Calculated properties

a free-standing (100) film of 6 cation layers cut from polar orthorhombic (Pca21) HfO2, polar axis c, with 2 HCl taken up on each face per 25 Å² cell by HSE06 on r2SCAN+rVV10 geometries (remark: not checked against measurements; sensitive to the arrangement of H; the k-mesh can miss a band edge) -> E_vac − E_CBM(bulk) averaged over both faces 3.42 eV
M-phase (P21/c) Hf0.5Zr0.5O2 (011) film with 8 layers of metal ions and vacuum on both sides, Hf and Zr in alternate planes, at +1.5% biaxial strain, bare by r2SCAN+rVV10 (remark: not checked against measurements; the k-mesh can miss a band edge) -> electron affinity (EA) from the bulk conduction band minimum, higher-vacuum-level face 2.01 eV, depth of the bulk conduction band minimum below vacuum on the lower-vacuum-level side 1.97 eV
free-standing cubic (P-43m) ZrO2(111) slab with 5 cation layers, at -3% biaxial strain, bare, held to its symmetry by one-shot HSE06 on r2SCAN+rVV10 orbitals and geometries (remark: not checked against measurements; keeps its phase only while its symmetry is held; the k-mesh can miss a band edge) -> electron affinity χ of the positively poled surface, referenced to the bulk conduction band minimum 2.21 eV, electron affinity from the bulk CBM at the negative polar surface 2.71 eV
free-standing (100)-cut membrane of rutile-structured SnO2 (P42/mnm) comprising 6 cationic layers, 2×1 cell, with 2 HF taken up on each face per 30 Å² cell by r2SCAN+rVV10 (remark: not checked against measurements; sensitive to the arrangement of H; the k-mesh can miss a band edge) -> E_vac − E_CBM(bulk) averaged over both faces 6.66 eV
isolated TiO2(112) slab of 6 cation layers cleaved from bulk anatase (I41/amd), with 1 HF taken up on each face per 29 Å² cell by one-shot HSE06 on r2SCAN+rVV10 orbitals and geometries (remark: not checked against measurements; sensitive to the arrangement of H; one-shot gaps come out too wide in this compound; the k-mesh can miss a band edge) -> E_vac − E_CBM(bulk) averaged over both faces 4.92 eV
free-standing wurtzite (P6_3mc) GaN(10-10) slab with 6 cation layers, 2×1 cell, with 2 HF taken up on each face per 33 Å² cell by one-shot HSE06 on r2SCAN+rVV10 orbitals and geometries (remark: not checked against measurements; sensitive to the arrangement of H; the k-mesh can miss a band edge) -> E_vac − E_CBM(bulk) averaged over both faces 5.36 eV
free-standing α-Al2O3(0001) slab (corundum, R-3c) with 8 cation layers, indexed on a 4.8 × 4.8 × 13.0 Å cell, with 1 HF taken up on each face per 20 Å² cell by one-shot HSE06 on r2SCAN+rVV10 orbitals and geometries (remark: not checked against measurements; sensitive to the arrangement of H; the k-mesh can miss a band edge) -> E_vac − E_CBM(bulk) averaged over both faces 2.42 eV
free-standing (110)-cut membrane of rutile-structured GeO2 (P42/mnm) comprising 4 cationic layers, 2×1 cell, with 2 × (O replaced by 2 F) on each face per 36 Å² cell by r2SCAN+rVV10 (remark: not checked against measurements; the k-mesh can miss a band edge) -> E_vac − E_CBM(bulk) averaged over both faces 7.21 eV
isolated MgO(210) slab of 26 cation planes built from the B1 (Fm-3m) phase, bare by r2SCAN+rVV10 (remark: not checked against measurements; the k-mesh can miss a band edge) -> E_vac − E_CBM(bulk) averaged over both faces -0.12 eV
free-standing (110) film of 16 cation layers cut from zinc blende (F-43m) AlN, indexed on a 4.4 × 4.4 × 4.4 Å cell, bare by one-shot HSE06 on r2SCAN+rVV10 orbitals and geometries (remark: not checked against measurements; the k-mesh can miss a band edge) -> E_vac − E_CBM(bulk) averaged over both faces 2.54 eV
freestanding 6-cation-layer (001) slab cleaved from bulk C2/m β-Ga2O3, indexed on a 12.2 × 3.0 × 5.8 Å cell, 2×1 cell, with 4 H2O taken up on each face per 37 Å² cell by r2SCAN+rVV10 (remark: not checked against measurements; some molecules are loosely bound and turn easily; sensitive to the arrangement of H; the k-mesh can miss a band edge) -> E_vac − E_CBM(bulk) averaged over both faces 4.39 eV